Calculated properties

crystal	symmetry	theory	result
HfTi2VO8	#115	PBEsol	volume 11.7 Å³ per atom
AuAg3	R-3m	PBEsol	density of states within about 0.2 eV of the Fermi level 0.267 states/eV per atom; mean Fermi velocity 13.34 10⁵ m/s